GeSi2N4 (Cc, #9), vanadium replacing Si (site 1 of 2), substitution level 1/8
functional: DFT-HSE06
calculated gap between filled and empty levels: 2.547 eV
net spin moment of the cell: 1 μB
largest spin moment on one atom: 0.982 μB

ordered W0.5Mo0.5S1.75Te0.25 (P3m1, #156), neutral Mo vacancy defect (next to 3 S and 3 Te), 36 atoms per supercell
functional: PBE+D3(BJ)
calculated gap between filled and empty levels: 0.000 eV

In4Ga2P3As3 (P3m1, #156), Se replacing P (site 2 of 3), substitution level 1/9
functional: DFT-PBE
calculated gap between filled and empty levels: 0.000 eV

ordered MoS1.5Te0.5 (P3m1, #156)
functional: PW91
calculated gap between filled and empty levels: 0.177 eV

wurtzite ZnO, Cu replacing Zn, substitution level 1/18
functional: DFT-PBEsol
calculated gap between filled and empty levels: 0.000 eV

CsI3 (Pnma)
functional: HSE06@PBE
calculated gap between filled and empty levels: 2.714 eV

GaAlP2 (P-4m2), neutral P-on-Al antisite, 32-atom cell
functional: DFT-PBEsol
calculated gap between filled and empty levels: 0.092 eV

In2AlP2As (P3m1, #156), Zn replacing Al, at a (0001) biaxial strain of +1.5% (ordered structure's axes), site fraction 1/4
functional: B3LYP
calculated gap between filled and empty levels: 0.000 eV

GaAlAs2 (P1), neutral As-on-Ga antisite (site 3 of 3), 24-atom cell
functional: DFT (LDA)
calculated gap between filled and empty levels: 0.000 eV

KBe2BO3F2 (R32, #155), neutral Be vacancy defect, 36 atoms per supercell
functional: HSE06@PBE
calculated gap between filled and empty levels: 4.082 eV

ordered In0.2Ga0.4Al0.4As (R3m, #160), S replacing As (next to 4 Al), substitution level 1/20
functional: DFT-PBEsol
calculated gap between filled and empty levels: 0.000 eV

ZrSn3Se8 (P-3m1), S substituting for Se (next to 3 Sn), 1 in 24
functional: optB88-vdW
calculated gap between filled and empty levels: 0.000 eV

LiBiO3 (R-3c, #167)
functional: HSE06@PBE
calculated gap between filled and empty levels: 1.495 eV

Cs2ReCl6 (Fm-3m, #225), Se replacing Cl, substitution level 1/24
functional: DFT-HSE06
calculated gap between filled and empty levels: 1.065 eV
net spin moment of the cell: 11 μB
largest spin moment on one atom: 2.598 μB

ordered In0.75Al0.25Sb (P3m1, #156), neutral Sb antisite on the In site (site 3 of 3), 32 atoms per supercell
functional: PBE+D3(BJ)
calculated gap between filled and empty levels: 0.000 eV

Ge6Si (Cm, #8), Ga replacing Ge (site 3 of 12), dopant: Ga, 8.33%
functional: DFT-PBEsol
calculated gap between filled and empty levels: 0.000 eV